Ti (space group P6₃/mmc, no. 194), hydrogen interstitial, another low-energy configuration, H with 4 neighboring Ti, 1.76 Å from the closest Ti site of the perfect crystal
functional: DFT (r2SCAN)
remark: rough, from a coarse k-mesh
defect relaxation volume: 3.7 Å3

Si(001)-(2×1):H with non-rebonded SB steps, reaction GeH4(g) + H* → GeH3* + H2(g) (exchange with a surface group; the molecule's Ge atom gives one of its own H atoms to the leaving group, and takes the surface's) at a surface Si atom at a step's edge, 4.73 nm² supercell
functional: ωB97M-V//r2SCAN+rVV10
remark: not checked against measurements
adsorption energy of the reactant before it reacts (negative values mean binding): -0.28 eV
energy of the separated products relative to the separated reactants: -0.13 eV
reaction energy from separated reactants to adsorbed products, before desorption: -0.17 eV
ΔE_des of the gaseous product: 0.04 eV

gas-phase dissociation AlBr3(NHMe2) → AlBr2(NHMe2) + Br
functional: CCSD(T)//ωB97X-D3(BJ)
remark: not checked against measurements
D_0: 4.61 eV

a free-standing (11-20) film of 8 cation layers cut from wurtzite (P63mc) ZnO, bare
functional: r2SCAN on r2SCAN+rVV10 geometries
remark: not checked against measurements
surface energy per unit area (mean of both faces): 1.17 J/m2
E − E_bulk(wurtzite, P63mc): 264.9 meV per cation
absolute electrostatic potential energy difference between the vacuum regions on either side of the slab: 0.01 eV

Al(N(CH₃)₂)Cl₂(ad) dissociation to Al(N(CH₃)₂)Cl(ad) + Cl(ad) over Al₃Ti(110) (Al termination)
functional: RPBE//rev-vdW-DF2
reaction barrier measured from the adsorbed reactant: 0.22 eV
transition-state energy relative to the gas-phase reactant: -1.07 eV

surface reaction H₂(ad) → 2 H(ad) on Ru(0001) with coadsorbed cyclopentadienyl at 1.3 nm⁻², supercell area of 1.59 nm²
functional: rev-vdW-DF2
remark: this method missed its lab check on clean surfaces' barriers; the clean surface's cell may differ in width
ΔETS relative to the clean surface (gas-phase reference for both): 0.02 eV

InGaZnO₄ (space group P2/m, no. 10), gallium-site vacancy neighboring nitrogen replacing oxygen, cation-ordered cell, minimum-energy defect configuration for every charge state
functional: DD-r2SCAN
remark: the pair may not be bound; not checked against measurements
trace of the relaxation volume tensor for q = -3, EF at the VBM: 8.7 Å3
relaxation volume ΔV_rel of the -3 charge state, Fermi energy at the conduction band edge: -2.3 Å3

HF₂⁻-mediated Ge–Si bond scission in the SiGe model cluster GeF₃-SiH₃ in water, 3 additional explicit water molecules, 1 M etchant, associative mechanism
functional: LC-ωPBE-D3(BJ)/SMD//B3LYP-D4
remark: this method missed its lab check
G_rel of the reactant complex (RC) at 25 °C, with the infinitely separated reactants set to zero: 28.6 kJ/mol
G(first intermediate, adduct) − G(separated reactants) at 25 °C: -3.2 kJ/mol
ΔG(TS2, Ge–F formation + H transfer) vs. separated reactants at 25 °C: 11.2 kJ/mol
G(INT2, adduct) − G(separated reactants) at 25 °C: 9.2 kJ/mol
ΔG(TS3, Ge–Si cleavage + H transfer) vs. separated reactants at 25 °C: 141.0 kJ/mol
free energy of the product complex with respect to the isolated reactants at 25 °C: -41.8 kJ/mol

bare Ir(111), Zn atom (bonded to 3 Ir of the surface) of the adsorbed product of the step ZnEt* → Zn* + Et* (earlier: ZnEt2 dissociates at its bond to Et), coverage 0.98 per nm²
functional: RPBE ΔSCF on r2SCAN+rVV10 geometries
remark: not checked against measurements; the product may have lower forms
core-level Zn 2p3/2 binding-energy shift (relative to Zn bonded to 2 C in gaseous ZnEt2, after adding the adsorbate-free surface's work function): -1.82 eV

diffusion of the Al self-interstitial in bulk θ-CuAl2
functional: RPBE+D4
remark: the same calculation in r2SCAN missed its lab check; the defect's lowest form includes an antisite, and might come apart
migration energy barrier: 0.89 eV

gas-phase dissociative ionization e⁻ + GeH3(NMe2) → GeH3⁺ + NMe2 + 2 e⁻
functional: ωB97M-V//ωB97X-D3(BJ)
remark: not checked against measurements
thermochemical threshold at 0 K: 10.87 eV

aqueous cleavage of the Si-O bond of Si(OSi(OH)3)(OH)2-OSi(OH)3 (a cluster model of SiO2) by HF2⁻, 3 extra explicit H2O, [etchant] = 1 M, associative alternative to the lowest pathway found
functional: r2SCAN-D4/SMD//B3LYP-D4
remark: this method missed its lab check
maximum Gibbs energy rise from the reactants or any minimum to a later transition state at 25 °C: 43.1 kJ/mol

rutile-phase TiO₂ containing 2 Bi in place of Ti and 1 vacant O site per 12 formula units, lowest-energy configuration found, zero stress, space group Pm, axes of the ideal rutile cell with a ≤ b
functional: DFT (PBEsol)
remark: the same calculation in r2SCAN+rVV10 missed its lab check; the rutile cell is partly reconstructed; the rutile cell can't hold a distortion that may lower it; functionals disagree on whether it's polar; the cell is polar, so this may be a frozen ferroelectric's response; undoped rutile TiO2 comes out much too soft
soft-mode frequency (E ∥ a): 17 1/cm
soft-mode frequency (E ∥ b): 17 1/cm
soft-mode frequency along the c axis: 107 1/cm
soft-mode share of the a-axis lattice permittivity: 0.13
b-axis soft-mode contribution normalized to the b-axis ionic dielectric constant: 0.13
relative contribution of the soft mode to the lattice dielectric constant along c: 0.22

H at the [11̄0]-tilt Σ3 (112) coherent twin boundary in body-centered cubic Mo, at interstitial sites, 2.74 atoms nm⁻² of solute
functional: LAK + Landauer transport
remark: the same calculation in r2SCAN missed its lab check on pure metals' clean boundaries
increase in resistance-area product over the clean boundary: 0.017 fΩ m²
area-specific resistance: 0.684 fΩ m²
mean electron reflectivity: 44.1 %
G/A (Landauer): 0.6447 ×10¹⁵ S/m²

P42/nmc ZrO₂ containing 6.25 cation% Al, 6.25 cation% Ga and compensating vacancies on 3.12% of O sites, no applied stress, one SQS realization with cell contents Zr₂₈Al₂Ga₂O₆₂
functional: DFT (LDA)
remark: the same calculation in r2SCAN+rVV10 missed its lab check; the polar phase is strongly distorted; the tetragonal cell is distorted, and is tetragonal only on average
energy referenced to the polar Pca21 structure: -37.3 meV per formula unit

an adatom of C on free-standing monolayer 1T-PtSe2
functional: hybrid DFT (HSE06)
equilibrium charge state at midgap: 0.00 e
largest stable q (signed): 1 e
minimum stable defect charge q_min: -1 e

Pca2₁ Hf₀.₅Zr₀.₅O₂ with 6.25% Sc on cation sites, compensated by vacancies on 1.56% of O sites, Hf₁₅Zr₁₅Sc₂O₆₃ SQS (one configuration), (001) film, in-plane strain 0% biaxial, single domain, long axis labelled 1, polarization axis labelled 3 with its sense taken from the fluorite parent
functional: DFT (LDA)
remark: not checked against measurements
stiffness coefficient C44: 84 GPa
stiffness coefficient C55: 90 GPa
stiffness coefficient C66: 125 GPa

α-cristobalite SiO2(101) with 4.9 single silanols per nm², reaction O-SiH2(NEt2)* + H → O-SiH2* + HNEt2 (ligand's removal by a hydrogen atom; following O-H* + SiH2(NEt2)2 → O-SiH2(NEt2)* + HNEt2; the grafted Si is bonded to one O of the surface), 1.63 nm² cell
functional: rev-vdW-DF2//r2SCAN+rVV10
remark: not checked against measurements
energy of the separated products relative to the separated reactants: 0.15 eV

YAG (Y3Al5O12) (space group Ia-3d), La on Al's site, on the 16a site with 6 O neighbours at a mean 1.92 Å
functional: DD-RSH-CAM
remark: this charge state isn't settled
dNN(La–O) at q = -1: 2.29 Å
La off-site displacement, q = -1: 0.09 Å
dNN(La–O) at q = -2: 2.31 Å
La off-site displacement, q = -2: 0.00 Å

beta-Si₃N₄, native silicon interstitial, M_tot = 1 μ_B at q = -3, M_tot = 0 μ_B at q = -4, metastable state at q = -3
functional: DFT (r2SCAN)
remark: an unsure charge correction; this method missed its lab check
(-3/-4) defect level above the top of the valence band: 4.35 eV
(-3/-4) defect level below the bottom of the conduction band: 0.64 eV

aqueous [Pd(NH₃)(H₂O)₃]²⁺ ion, square-planar configuration, multiplicity 1
functional: B3LYP-D4/C-PCM with no outer waters
oxygen–hydrogen bond length for the most positive hydrogen: 0.975 Å
E_ZPE: 304.1 kJ/mol
palladium coordination number (CN): 4

rock-salt YP, r2SCAN-relaxed structure
functional: r2SCAN + Boltzmann transport with a constant mean free path
remark: this method missed its lab check; the bands' parts of the mean Hall coefficient nearly cancel, so unequal scattering could change even its sign
apparent carrier concentration from the magnitude of the mean Hall coefficient at 295 K: 0.375 ×10²² cm⁻³
295 K Hall mobility per nm of MFP: 1.62 cm²/Vs

ScCu₄Sn (space group F4̄3m, no. 216), r2SCAN-relaxed structure
functional: PBEsol + Boltzmann transport with a constant mean free path
remark: the same calculation in r2SCAN missed its lab check; the lattice has imaginary phonons at 295 K in one or more functionals
ordinary Hall coefficient for ωcτ ≪ 1 at 295 K (RH < 0 for electrons): -2.56 ×10⁻¹⁰ m³/C

non-crystalline In–Ga–Zn oxide with [In]:[Ga]:[Zn] = 5:1:6, O atom (bonded to 2 In and 2 Zn; 3.05 Å from the defect) at an O vacancy (charge 0; the missing O was bonded to 2 In and 1 Ga; nearest metals Ga at 1.5 Å, In at 1.8 Å, Zn at 3.2 Å, In at 3.3 Å and Zn at 3.4 Å)
functional: DFT (r2SCAN)
remark: not checked against measurements; a learned potential made the glass; includes a lasting rearrangement of the glass; with the core hole its sign may differ
O 1s BE shift (initial state only) vs. mean O BE of the defect-free film: -0.11 eV
O 1s binding energy shift in the initial-state approximation, relative to the same atom without the defect: -0.31 eV